Calculated properties

formula  space group  case  method  remark  result
monoclinic HfO2  P21/c  Mo on Hf's site, charge +1, spin 1/2, about C1 symmetry, nucleus: Mo with 7 O at 1.89 to 2.26 Å, part of the defect and with the most spin  HSE06 hybrid DFT  -  Voronoi spin population of the atom 0.827 electrons; spin-up minus spin-down s occupation in the atom's PAW sphere 0.003 electrons; p-projected spin magnetization within the atom's PAW sphere 0.001 electrons; integrated d spin density inside the atomic PAW sphere 0.769 electrons; atomic f spin population ρ$_f$ (PAW sphere) 0.001 electrons
gas-phase dissociation Si(NHSiMe3) → Si + NHSiMe3  -  -  r²SCAN-D4//ωB97X-D3(BJ)  not checked against measurements  bond dissociation energy D_0 4.48 eV
clean (111) facet of Cu  -  (cyclopentadienyl)tris(dimethylamido)hafnium adsorbed on a full inhibitor layer of butylphosphonic acid (bound by BuPO3H2 → PC4H10O3* + ½ H2; 5.4 per nm²), supercell area of 1.48 nm²  optB88-vdW//r²SCAN+rVV10  not checked against measurements  energy change on adsorption of the intact molecule (negative if bound) -0.77 eV
antipolar orthorhombic Pbca Hf$_{0.5}$Zr$_{0.5}$O$_2$ with a gallium cation fraction of 12.5% and a compensating oxygen-vacancy concentration of 3.12% of O sites  -  0 GPa, Hf$_{14}$Zr$_{14}$Ga$_4$O$_{62}$ quasirandom supercell, single configuration  DFT-LDA  not checked against measurements  energy relative to the polar orthorhombic Pca2_1 phase 13.5 meV per formula unit
gas-phase dissociation CoCp(CO)(N2)⁺ → CoCp(N2) + CO⁺  -  -  ωB97M-V//ωB97X-D3(BJ)  not checked against measurements; the double hybrid and the other functionals disagree  dissociation energy (T = 0 K) 8.66 eV
α-cristobalite SiO2(101) with 4.9 single silanols per nm²  -  C atom (in C8H21HfN2O; bonded to 3 H and C; one of 4 alike) of the adsorbed product of the step O-Hf(NEt2)3* + H2O → O-Hf(NEt2)2(OH)* + HNEt2 (earlier: Hf(NEt2)4 binds at O-H and loses NEt2 as HNEt2), coverage 0.61 per nm²  r²SCAN+rVV10  the product may have lower forms  r(C-H) 1.09 Å; internuclear distance of the carbon-carbon bond 1.53 Å; vertical position with respect to the top non-H surface atom prior to adsorption 5.0 Å
gaseous In(iPr-fmd)2  -  name: bis(N,N'-diisopropylformamidinato)indium  ωB97M-V//ωB97X-D3(BJ)  -  In(5s) character of the attached electron's orbital in the anion's rearranged structure 42 %; In(5p) character of the attached electron's orbital in the anion's rearranged structure 26 %; N(2p) character of the attached electron's orbital in the anion's rearranged structure 21 %; root-mean-square radius of the orbital occupied by the excess electron in the rearranged anion 2.3 Å
free pair of neutral beryllium and krypton atoms  -  spin treatment: unrestricted, state: lowest found  scalar-relativistic r²SCAN  -  ⟨S²⟩(R = 0.1 Å) 2.01; ⟨S²⟩(R = 0.125 Å) 2.01; ⟨S²⟩(R = 0.15 Å) 2.01; ⟨S²⟩(R = 0.2 Å) 2.01; ⟨S²⟩(R = 0.25 Å) 2.01; ⟨S²⟩(R = 0.3 Å) 2.02
gaseous In(NMe2)  -  name: (dimethylamido)indium  ωB97X-D3(BJ)  -  Hirshfeld charge q(In) 0.29 e; Hirshfeld (stockholder) charge on the dimethylamido moiety -0.30 e
clean (0001) facet of Co  -  reaction [C4H9S]* + MoO2Cl2 → Cl* + [C4H9S]MoO2Cl* at a full inhibitor layer of butanethiol (bound by BuSH → C4H9S* + ½ H2; 6.1 per nm²), less one molecule per cell,, 1.47 nm² slab cell, gas phase at 10 Pa  transition-state theory on r²SCAN+rVV10  not checked against measurements; a higher saddle may lie on the way; no saddle was found; the product can fall back, so it assumes a further step that takes 1 s; the products lie above the transition state; with estimated vibrations  log10 of net reaction events per site per second at 250 °C, disregarding competing reactions -1.2; log10 of net reaction events per site per second at 400 °C, disregarding competing reactions -0.9; log10 of net reaction events per site per second at 550 °C, disregarding competing reactions -1.8
gaseous WOI2⁻  -  doublet, anion of: diiodooxotungsten  B2GP-PLYP-D3(BJ)//ωB97X-D3(BJ)  -  electronic energy difference E(quartet) − E(doublet) 0.42 eV
an isolated pair of neutral Mn and Hf atoms  -  lowest electronic state found, spin-unrestricted  scalar-relativistic r²SCAN  -  ⟨S²⟩(R = 0.7 Å) 0.75; ⟨S²⟩(R = 0.8 Å) 0.75; ⟨S²⟩(R = 0.9 Å) 0.75; ⟨S²⟩(R = 1 Å) 0.75; ⟨S²⟩(R = 1.1 Å) 0.75; ⟨S²⟩(R = 1.2 Å) 0.75